First-principles data

Within hybrid DFT (HSE06), Mn2CrSbO6 in R3 (temperature: 300) (remark: without scattering by spins) is found to have a largest principal value of the lattice thermal conductivity tensor at 300 K (HSE06, phonon BTE) of 10.06 W/mK, an isotopically pure mean κL at 300 K (HSE06, BTE) of 8.86 W/mK, a BTE-calculated a-axis lattice thermal conductivity κL at T = 300 K at the HSE06 level of 10.06 W/mK, a κph,b (300 K, HSE06 BTE) of 10.06 W/mK and a HSE06 κph(300 K) along the crystallographic c axis from the Peierls–Boltzmann equation of 6.42 W/mK. Within hybrid DFT (HSE06), rhombohedral magnesium cyanamide in R-3m, No. 166 (temperature: 300) is found to have a largest principal value of the lattice thermal conductivity tensor at 300 K (HSE06, phonon BTE) of 25.84 W/mK, an isotopically pure mean κL at 300 K (HSE06, BTE) of 22.52 W/mK, a relative contribution of four-phonon processes to the scattering of heat-carrying modes at 300 K, from the Boltzmann transport equation with HSE06 of 27.8 %, a κ-weighted median phonon MFP (HSE06, BTE, 300 K) of 19.3 nm, a BTE-calculated a-axis lattice thermal conductivity κL at T = 300 K at the HSE06 level of 19.80 W/mK and a κph,b (300 K, HSE06 BTE) of 19.80 W/mK. tetragonal SrMn2P2 in I4/mmm, No. 139 (temperature: 300) was studied in hybrid DFT (HSE06) (remark: without scattering by spins), where its largest principal value of the lattice thermal conductivity tensor at 300 K (HSE06, phonon BTE) equals 4.23 W/mK, its isotopically pure mean κL at 300 K (HSE06, BTE) equals 3.49 W/mK, its BTE-calculated a-axis lattice thermal conductivity κL at T = 300 K at the HSE06 level equals 4.23 W/mK, its κph,b (300 K, HSE06 BTE) equals 4.23 W/mK and its HSE06 κph(300 K) along the crystallographic c axis from the Peierls–Boltzmann equation equals 1.99 W/mK. Within hybrid DFT (HSE06), monoclinic PmS2 in P21/c, No. 14 is found to have a largest principal value of the lattice thermal conductivity tensor at 300 K (HSE06, phonon BTE) of 3.11 W/mK and a ΔκL/κL from natural to isotopically pure composition (HSE06, 300 K) of 0.38 %. AgPtAsS2 in Cmc21 (temperature: 300) was studied in hybrid DFT (HSE06), where its largest principal value of the lattice thermal conductivity tensor at 300 K (HSE06, phonon BTE) equals 3.11 W/mK, its isotopically pure mean κL at 300 K (HSE06, BTE) equals 2.06 W/mK, its relative contribution of four-phonon processes to the scattering of heat-carrying modes at 300 K, from the Boltzmann transport equation with HSE06 equals 28.2 %, its κ-weighted median phonon MFP (HSE06, BTE, 300 K) equals 12.6 nm, its BTE-calculated a-axis lattice thermal conductivity κL at T = 300 K at the HSE06 level equals 3.11 W/mK and its κph,b (300 K, HSE06 BTE) equals 0.75 W/mK. monoclinic wolframite scandium niobate (temperature: 300) was studied in hybrid DFT (HSE06), where its largest principal value of the lattice thermal conductivity tensor at 300 K (HSE06, phonon BTE) equals 10.81 W/mK, its isotopically pure mean κL at 300 K (HSE06, BTE) equals 8.51 W/mK, its relative contribution of four-phonon processes to the scattering of heat-carrying modes at 300 K, from the Boltzmann transport equation with HSE06 equals 3.9 %, its κ-weighted median phonon MFP (HSE06, BTE, 300 K) equals 24.1 nm, its BTE-calculated a-axis lattice thermal conductivity κL at T = 300 K at the HSE06 level equals 8.80 W/mK and its κph,b (300 K, HSE06 BTE) equals 5.90 W/mK. Within hybrid DFT (HSE06), Ag2Al2SeS3 in C2 (temperature: 300) is found to have a largest principal value of the lattice thermal conductivity tensor at 300 K (HSE06, phonon BTE) of 1.39 W/mK, an isotopically pure mean κL at 300 K (HSE06, BTE) of 1.24 W/mK, a relative contribution of four-phonon processes to the scattering of heat-carrying modes at 300 K, from the Boltzmann transport equation with HSE06 of 24.2 %, a κ-weighted median phonon MFP (HSE06, BTE, 300 K) of 32.2 nm, a BTE-calculated a-axis lattice thermal conductivity κL at T = 300 K at the HSE06 level of 1.22 W/mK and a κph,b (300 K, HSE06 BTE) of 1.20 W/mK. Within hybrid DFT (HSE06), Ca3AlN3 in P21/c is found to have a largest principal value of the lattice thermal conductivity tensor at 300 K (HSE06, phonon BTE) of 3.42 W/mK. pyrochlore cadmium pyrotantalate was studied in hybrid DFT (HSE06), where its largest principal value of the lattice thermal conductivity tensor at 300 K (HSE06, phonon BTE) equals 1.96 W/mK. Within hybrid DFT (HSE06), Ti2VO4 in C2/m (temperature: 300) (remark: without scattering by spins) is found to have a largest principal value of the lattice thermal conductivity tensor at 300 K (HSE06, phonon BTE) of 22.07 W/mK, an isotopically pure mean κL at 300 K (HSE06, BTE) of 18.36 W/mK, a BTE-calculated a-axis lattice thermal conductivity κL at T = 300 K at the HSE06 level of 12.84 W/mK, a κph,b (300 K, HSE06 BTE) of 19.61 W/mK and a HSE06 κph(300 K) along the crystallographic c axis from the Peierls–Boltzmann equation of 21.70 W/mK. Within hybrid DFT (HSE06), trigonal GeSiO4 in P3121, No. 152 (temperature: 300) is found to have a largest principal value of the lattice thermal conductivity tensor at 300 K (HSE06, phonon BTE) of 7.48 W/mK, an isotopically pure mean κL at 300 K (HSE06, BTE) of 5.07 W/mK, a relative contribution of four-phonon processes to the scattering of heat-carrying modes at 300 K, from the Boltzmann transport equation with HSE06 of 27.1 %, a κ-weighted median phonon MFP (HSE06, BTE, 300 K) of 30.8 nm, a BTE-calculated a-axis lattice thermal conductivity κL at T = 300 K at the HSE06 level of 3.82 W/mK and a κph,b (300 K, HSE06 BTE) of 3.82 W/mK. rhombohedral Y2SiTe in R-3m, No. 166 (temperature: 300) was studied in hybrid DFT (HSE06) (remark: without scattering by electrons; metallic, and in good metals electrons carry most of the heat; the lattice part leaves out scattering by electrons, so may be too high), where its largest principal value of the lattice thermal conductivity tensor at 300 K (HSE06, phonon BTE) equals 12.98 W/mK, its isotopically pure mean κL at 300 K (HSE06, BTE) equals 13.18 W/mK, its BTE-calculated a-axis lattice thermal conductivity κL at T = 300 K at the HSE06 level equals 12.24 W/mK, its κph,b (300 K, HSE06 BTE) equals 12.24 W/mK and its HSE06 κph(300 K) along the crystallographic c axis from the Peierls–Boltzmann equation equals 12.98 W/mK. Within hybrid DFT (HSE06), monoclinic calcium metavanadate in C2/m, No. 12 (temperature: 300) is found to have a largest principal value of the lattice thermal conductivity tensor at 300 K (HSE06, phonon BTE) of 5.88 W/mK, an isotopically pure mean κL at 300 K (HSE06, BTE) of 3.58 W/mK, a relative contribution of four-phonon processes to the scattering of heat-carrying modes at 300 K, from the Boltzmann transport equation with HSE06 of 28.7 %, a κ-weighted median phonon MFP (HSE06, BTE, 300 K) of 4.5 nm, a BTE-calculated a-axis lattice thermal conductivity κL at T = 300 K at the HSE06 level of 1.99 W/mK and a κph,b (300 K, HSE06 BTE) of 5.88 W/mK. orthorhombic CuHg2InS4 in Pmn21, No. 31 was studied in hybrid DFT (HSE06), where its largest principal value of the lattice thermal conductivity tensor at 300 K (HSE06, phonon BTE) equals 1.91 W/mK. Within hybrid DFT (HSE06), karrooite (magnesium dititanate) is found to have a largest principal value of the lattice thermal conductivity tensor at 300 K (HSE06, phonon BTE) of 10.94 W/mK. chalcopyrite AgAlS2 in I-42d (temperature: 300) was studied in hybrid DFT (HSE06), where its largest principal value of the lattice thermal conductivity tensor at 300 K (HSE06, phonon BTE) equals 1.50 W/mK, its isotopically pure mean κL at 300 K (HSE06, BTE) equals 1.46 W/mK, its relative contribution of four-phonon processes to the scattering of heat-carrying modes at 300 K, from the Boltzmann transport equation with HSE06 equals 27.9 %, its κ-weighted median phonon MFP (HSE06, BTE, 300 K) equals 26.9 nm, its BTE-calculated a-axis lattice thermal conductivity κL at T = 300 K at the HSE06 level equals 1.50 W/mK and its κph,b (300 K, HSE06 BTE) equals 1.50 W/mK.